DFT results

Calculations on Nb4FeP [P4/mcc] with DFT-r2SCAN yield a formation energy of -0.4 eV/atom.